compound & case & method & remark & result \\
\hline
Si(100)-(2×1), with one F on each dimer atom & etch step (*Ge)2(*SiF)SiF + HF(g) → (*Ge)(*SiF)SiF2 + *GeH (HF breaking the Si-Ge back bond; Ge in place of two of the site's Si neighbours), 1.18 nm² cell & RPBE//r²SCAN+rVV10 & not checked against measurements & initial-state adsorption energy E$_{ad}$ (negative for binding) 0.00 eV; relative energy of the product (separated reactants = 0) -0.15 eV \\
8 O atoms/nm² at the interface between CsCl-type RhAl(110) and CsCl-type RhAl(110) & listed from the bottom up, close-packed rows parallel & LAK + Landauer transport & the same calculation in r2SCAN missed its lab check on sharp joins of pure metals; an idealized interface; a lower structure may exist & area-normalized resistance 4.83 fΩ m²; mean electron reflection probability 66.1 %; ballistic Landauer conductance per unit area 0.1367 ×10¹⁵ S/m² \\